Calculated properties

| crystal | method | remark | result |
|---|---|---|---|
| amorphous Hf64Zr31Ta5 oxide | r2SCAN meta-GGA | a learned potential made the glass | static dielectric constant ε_0 20.6 |
| glassy Ge–Te–Se (40 at.% Ge, 42 at.% Te and 18 at.% Se) | r2SCAN with HSE06's shift | a learned potential made the glass; this method failed a lab check: Tauc gap, between like materials | calculated Tauc gap 0.510 eV |
| glassy SnGaSiOx (Sn:Ga:Si = 77:12:11) | r2SCAN with HSE06's shift | a learned potential made the glass | calculated Tauc gap 2.51 eV; n at 633 nm 1.996 |
| glassy Ge–Sb–Te–Se (23 at.% Ge, 18 at.% Sb, 18 at.% Te and 41 at.% Se) | r2SCAN with HSE06's shift | a learned potential made the glass | n at 1550 nm 3.429 |
| glassy SiAlPOx (Si:Al:P = 61:30:9) | r2SCAN with HSE06's shift | a learned potential made the glass | calculated Tauc gap 6.84 eV; n at 633 nm 1.513 |
| amorphous Si77Mg15Al8 oxide | r2SCAN+rVV10 | a learned potential made the glass | ρ 2.387 g cm⁻³; elastic modulus 69.5 GPa; average cation coordination number 4.06; mean bond distance 1.694 Å; per-atom formation energy -2.97 eV atom⁻¹ |
| glassy HfLaZrOx (Hf:La:Zr = 61:31:8) | r2SCAN with HSE06's shift | a learned potential made the glass | calculated Tauc gap 5.35 eV; n at 633 nm 2.080 |
| glassy AlSiOx (Al:Si = 80:20) | r2SCAN+rVV10 | a learned potential made the glass | ρ 3.019 g cm⁻³; elastic modulus 130 GPa; average cation coordination number 4.46; mean bond distance 1.779 Å; per-atom formation energy -3.15 eV atom⁻¹ |
| glassy Al-Y-Hf-O-N (cation ratio Al:Y:Hf = 57:33:10, N/(N+O) = 0.22) | r2SCAN meta-GGA | a learned potential made the glass | static dielectric constant ε_0 14.0 |
| glassy HfAlOx (Hf:Al = 57:43) | r2SCAN with HSE06's shift | a learned potential made the glass | calculated Tauc gap 5.74 eV; n at 633 nm 1.951 |
| glassy Ge–Sb–Te–Se (15 at.% Ge, 45 at.% Sb, 27 at.% Te and 13 at.% Se) | r2SCAN with HSE06's shift | a learned potential made the glass | n at 1550 nm 5.066 |
| glassy SnInAlGaOx (Sn:In:Al:Ga = 70:18:6:6) | r2SCAN with HSE06's shift | a learned potential made the glass | calculated Tauc gap 2.22 eV; n at 633 nm 2.067 |
| glassy BAlZnOx (B:Al:Zn = 60:20:20) | r2SCAN with HSE06's shift | a learned potential made the glass | calculated Tauc gap 5.54 eV; n at 633 nm 1.597 |
| amorphous La60Si17Hf14Zr9 oxide | r2SCAN meta-GGA | a learned potential made the glass | static dielectric constant ε_0 21.3 |
| glassy InSiGaAlOx (In:Si:Ga:Al = 50:30:11:9) | r2SCAN meta-GGA | a learned potential made the glass | static dielectric constant ε_0 10.6 |
| glassy Al-Si-O-N (cation ratio Al:Si = 65:35, N/(N+O) = 0.39) | r2SCAN+rVV10 | a learned potential made the glass | ρ 3.028 g cm⁻³; elastic modulus 176 GPa; average cation coordination number 4.25; mean bond distance 1.794 Å; per-atom formation energy -2.33 eV atom⁻¹ |
| amorphous In39Sn39Zn22 oxide | r2SCAN meta-GGA | a learned potential made the glass | static dielectric constant ε_0 15.3 |
| amorphous Si61Al39 oxynitride with 42% N | r2SCAN meta-GGA | a learned potential made the glass | static dielectric constant ε_0 7.54 |
| amorphous Si80Ti15Al5 oxide | r2SCAN meta-GGA | a learned potential made the glass | static dielectric constant ε_0 4.78 |
| glassy LaHfOx (La:Hf = 65:35) | r2SCAN+rVV10 | a learned potential made the glass | ρ 7.169 g cm⁻³; elastic modulus 95.4 GPa; average cation coordination number 6.51; mean bond distance 2.350 Å; per-atom formation energy -3.75 eV atom⁻¹ |
| amorphous Si50Al30Ge20 oxide | r2SCAN meta-GGA | a learned potential made the glass | static dielectric constant ε_0 5.47 |
| glassy germanium silicon hafnium oxide (Si/(Ge+Si+Hf) = 0.3, Hf/(Ge+Si+Hf) = 0.18) | r2SCAN with HSE06's shift | a learned potential made the glass | calculated Tauc gap 5.50 eV; n at 633 nm 1.618 |
| glassy tin zinc oxide (Sn₀.₇₄Zn₀.₂₆O₁.₇₄) | r2SCAN with HSE06's shift | a learned potential made the glass | n at 633 nm 2.087 |
| melt-quenched amorphous Ni–Pd–Si (62 at.% Ni, 31 at.% Pd and 7 at.% Si) | r2SCAN meta-GGA | a learned potential made the glass | ρ 9.735 g cm⁻³; mean coordination 12.2; mean bond distance 2.566 Å |
| glassy Zr-Hf-O-N (cation ratio Zr:Hf = 85:15, N/(N+O) = 0.33) | r2SCAN with HSE06's shift | a learned potential made the glass | calculated Tauc gap 3.31 eV; n at 633 nm 2.460 |
| amorphous In52Zn25Zr13Sn10 oxide | r2SCAN meta-GGA | a learned potential made the glass | static dielectric constant ε_0 16.8 |
| glassy TiZrAlOx (Ti:Zr:Al = 56:35:9) | r2SCAN with HSE06's shift | a learned potential made the glass | calculated Tauc gap 4.28 eV; n at 633 nm 2.258 |
| glassy As–Te–Se (13 at.% As, 39 at.% Te and 48 at.% Se) | r2SCAN+rVV10 | a learned potential made the glass | ρ 5.027 g cm⁻³; elastic modulus 15.8 GPa; mean coordination 2.28; mean bond distance 2.583 Å; per-atom formation energy 0.0678 eV atom⁻¹ |
| glassy AlMgOx (Al:Mg = 67:33) | r2SCAN with HSE06's shift | a learned potential made the glass | calculated Tauc gap 5.14 eV; n at 633 nm 1.654 |
| glassy SiBGeAlOx (Si:B:Ge:Al = 53:25:16:6) | r2SCAN with HSE06's shift | a learned potential made the glass | calculated Tauc gap 6.24 eV; n at 633 nm 1.498 |
| glassy Ge–As–Se (21 at.% Ge, 13 at.% As and 66 at.% Se) | r2SCAN with HSE06's shift | a learned potential made the glass | n at 1550 nm 2.521 |
| amorphous Sb33Ge17S50 | r2SCAN+rVV10 | a learned potential made the glass | ρ 4.109 g cm⁻³; elastic modulus 23.9 GPa; mean coordination 2.71; mean bond distance 2.478 Å; per-atom formation energy -0.159 eV atom⁻¹ |